At the r²SCAN+rVV10 level, amorphous Ge32Te68 (remark: a learned potential made the glass; this method failed its lab check; its conductivities tend to be low) shows a Allen-Feldman thermal conductivity at 300 K of 0.138 W/(m K) and a thermal diffusivity at 300 K of 0.115 mm²/s. At the r²SCAN+rVV10 level, amorphous H50B20N18C12 (1.810 g/cm3) (remark: a learned potential made the glass; the glass is under strong stress; this method failed its lab check; its conductivities tend to be low) shows a Allen-Feldman thermal conductivity at 300 K of 1.00 W/(m K) and a thermal diffusivity at 300 K of 0.459 mm²/s. At the r²SCAN+rVV10 level, amorphous 57.1HfO2–20Y2O3–19.3Ta2O5–3.6La2O3 (mol%) (remark: a learned potential made the glass; this method failed its lab check; its conductivities tend to be low) shows a Allen-Feldman thermal conductivity at 300 K of 0.812 W/(m K) and a thermal diffusivity at 300 K of 0.333 mm²/s. At the r²SCAN+rVV10 level, amorphous Si0.53Ca0.47O0.813N0.478 (remark: a learned potential made the glass; this method failed its lab check; its conductivities tend to be low) shows a Allen-Feldman thermal conductivity at 300 K of 0.922 W/(m K) and a thermal diffusivity at 300 K of 0.438 mm²/s. According to r²SCAN+rVV10, amorphous Zr77Al23 oxynitride with 28% N (remark: a learned potential made the glass; this method failed its lab check; its conductivities tend to be low) has a Allen-Feldman thermal conductivity at 300 K of 0.997 W/(m K) and a thermal diffusivity at 300 K of 0.413 mm²/s. At the r²SCAN+rVV10 level, amorphous 79.1ZnO–7In2O3–13.9WO3 (mol%) (remark: a learned potential made the glass; this method failed its lab check; its conductivities tend to be low) shows a Allen-Feldman thermal conductivity at 300 K of 0.683 W/(m K) and a thermal diffusivity at 300 K of 0.265 mm²/s. At the r²SCAN+rVV10 level, amorphous 48Ta2O5–14.6Al2O3–29.3ZrO2–8.1BaO (mol%) (remark: a learned potential made the glass; this method failed its lab check; its conductivities tend to be low) shows a Allen-Feldman thermal conductivity at 300 K of 0.728 W/(m K) and a thermal diffusivity at 300 K of 0.324 mm²/s. According to r²SCAN+rVV10, amorphous Si38Se62 (remark: a learned potential made the glass; this method failed its lab check; its conductivities tend to be low) has a Allen-Feldman thermal conductivity at 300 K of 0.174 W/(m K) and a thermal diffusivity at 300 K of 0.148 mm²/s. At the r²SCAN+rVV10 level, amorphous As17Se83 (remark: a learned potential made the glass; this method failed its lab check; its conductivities tend to be low) shows a Allen-Feldman thermal conductivity at 300 K of 0.142 W/(m K) and a thermal diffusivity at 300 K of 0.109 mm²/s. According to r²SCAN+rVV10, amorphous Si35Zr15Te50 oxide (remark: a learned potential made the glass; this method failed its lab check; its conductivities tend to be low) has a Allen-Feldman thermal conductivity at 300 K of 0.558 W/(m K) and a thermal diffusivity at 300 K of 0.284 mm²/s. According to r²SCAN+rVV10, amorphous 58SiO2–42CaO (mol%) (remark: a learned potential made the glass; this method failed its lab check; its conductivities tend to be low) has a Allen-Feldman thermal conductivity at 300 K of 0.839 W/(m K) and a thermal diffusivity at 300 K of 0.418 mm²/s. At the r²SCAN+rVV10 level, amorphous C62Si38 at 2.324 g/cm³ (remark: a learned potential made the glass; this method failed its lab check; its conductivities tend to be low) shows a Allen-Feldman thermal conductivity at 300 K of 1.05 W/(m K) and a thermal diffusivity at 300 K of 0.577 mm²/s. According to r²SCAN+rVV10, amorphous Hf86Ti14 oxide (remark: a learned potential made the glass; this method failed its lab check; its conductivities tend to be low) has a Allen-Feldman thermal conductivity at 300 K of 0.874 W/(m K) and a thermal diffusivity at 300 K of 0.335 mm²/s. At the r²SCAN+rVV10 level, amorphous Ge17Se74Te9 (remark: a learned potential made the glass; this method failed its lab check; its conductivities tend to be low) shows a Allen-Feldman thermal conductivity at 300 K of 0.128 W/(m K) and a thermal diffusivity at 300 K of 0.102 mm²/s. At the r²SCAN+rVV10 level, amorphous 23.5Al2O3–43.2ZrO2–33.3SiO2 (mol%) (remark: a learned potential made the glass; this method failed its lab check; its conductivities tend to be low) shows a Allen-Feldman thermal conductivity at 300 K of 0.945 W/(m K) and a thermal diffusivity at 300 K of 0.418 mm²/s. According to r²SCAN+rVV10, amorphous 81SiO2–11.9P2O5–7.1K2O (mol%) (remark: a learned potential made the glass; this method failed its lab check; its conductivities tend to be low) has a Allen-Feldman thermal conductivity at 300 K of 0.720 W/(m K) and a thermal diffusivity at 300 K of 0.426 mm²/s. According to r²SCAN+rVV10, amorphous 84.6HfO2–9.9La2O3–5.5BaO (mol%) (remark: a learned potential made the glass; this method failed its lab check; its conductivities tend to be low) has a Allen-Feldman thermal conductivity at 300 K of 0.744 W/(m K) and a thermal diffusivity at 300 K of 0.315 mm²/s. According to r²SCAN+rVV10, amorphous 81.6ZrO2–11.7La2O3–6.7TiO2 (mol%) (remark: a learned potential made the glass; this method failed its lab check; its conductivities tend to be low) has a Allen-Feldman thermal conductivity at 300 K of 0.901 W/(m K) and a thermal diffusivity at 300 K of 0.376 mm²/s. At the r²SCAN+rVV10 level, amorphous C81Si19 (2.140 g/cm3) (remark: a learned potential made the glass; this method failed its lab check; its conductivities tend to be low) shows a Allen-Feldman thermal conductivity at 300 K of 1.11 W/(m K) and a thermal diffusivity at 300 K of 0.668 mm²/s. According to r²SCAN+rVV10, amorphous As31Si11Se31S27 (remark: a learned potential made the glass; this method failed its lab check; its conductivities tend to be low) has a Allen-Feldman thermal conductivity at 300 K of 0.144 W/(m K) and a thermal diffusivity at 300 K of 0.108 mm²/s. At the r²SCAN+rVV10 level, amorphous 22.7Lu2O3–41.7HfO2–35.6TiO2 (mol%) (remark: a learned potential made the glass; this method failed its lab check; its conductivities tend to be low) shows a Allen-Feldman thermal conductivity at 300 K of 0.759 W/(m K) and a thermal diffusivity at 300 K of 0.309 mm²/s. According to r²SCAN+rVV10, amorphous Si0.69Ca0.31O0.676N0.676 (remark: a learned potential made the glass; this method failed its lab check; its conductivities tend to be low) has a Allen-Feldman thermal conductivity at 300 K of 0.966 W/(m K) and a thermal diffusivity at 300 K of 0.479 mm²/s. According to r²SCAN+rVV10, amorphous Sb29Ge10Se61 (remark: a learned potential made the glass; this method failed its lab check; its conductivities tend to be low) has a Allen-Feldman thermal conductivity at 300 K of 0.161 W/(m K) and a thermal diffusivity at 300 K of 0.124 mm²/s. According to r²SCAN+rVV10, amorphous As16Ga10Te74 (remark: a learned potential made the glass; this method failed its lab check; its conductivities tend to be low) has a Allen-Feldman thermal conductivity at 300 K of 0.131 W/(m K) and a thermal diffusivity at 300 K of 0.111 mm²/s. According to r²SCAN+rVV10, amorphous 32Ga2O3–32In2O3–36.1ZnO (mol%) (remark: a learned potential made the glass; this method failed its lab check; its conductivities tend to be low) has a Allen-Feldman thermal conductivity at 300 K of 0.779 W/(m K) and a thermal diffusivity at 300 K of 0.306 mm²/s. At the r²SCAN+rVV10 level, amorphous Si64N36 (2.281 g/cm3) (remark: a learned potential made the glass; this method failed its lab check; its conductivities tend to be low) shows a Allen-Feldman thermal conductivity at 300 K of 0.776 W/(m K) and a thermal diffusivity at 300 K of 0.470 mm²/s. According to r²SCAN+rVV10, amorphous Sb37Ge31Se32 (remark: a learned potential made the glass; this method failed its lab check; its conductivities tend to be low) has a Allen-Feldman thermal conductivity at 300 K of 0.169 W/(m K) and a thermal diffusivity at 300 K of 0.123 mm²/s. At the r²SCAN+rVV10 level, amorphous Ge50Sb11Se39 (remark: a learned potential made the glass; this method failed its lab check; its conductivities tend to be low) shows a Allen-Feldman thermal conductivity at 300 K of 0.204 W/(m K) and a thermal diffusivity at 300 K of 0.137 mm²/s. At the r²SCAN+rVV10 level, amorphous Sb51Si13Te36 (remark: a learned potential made the glass; this method failed its lab check; its conductivities tend to be low) shows a Allen-Feldman thermal conductivity at 300 K of 0.140 W/(m K) and a thermal diffusivity at 300 K of 0.118 mm²/s. At the r²SCAN+rVV10 level, amorphous As34Sb8Te58 (remark: a learned potential made the glass; this method failed its lab check; its conductivities tend to be low) shows a Allen-Feldman thermal conductivity at 300 K of 0.140 W/(m K) and a thermal diffusivity at 300 K of 0.114 mm²/s. At the r²SCAN+rVV10 level, amorphous Al0.54Hf0.46O1.323N0.271 (remark: a learned potential made the glass; this method failed its lab check; its conductivities tend to be low) shows a Allen-Feldman thermal conductivity at 300 K of 0.856 W/(m K) and a thermal diffusivity at 300 K of 0.349 mm²/s. According to r²SCAN+rVV10, amorphous 77Al2O3–23MgO (mol%) (remark: a learned potential made the glass; this method failed its lab check; its conductivities tend to be low) has a Allen-Feldman thermal conductivity at 300 K of 1.52 W/(m K) and a thermal diffusivity at 300 K of 0.615 mm²/s.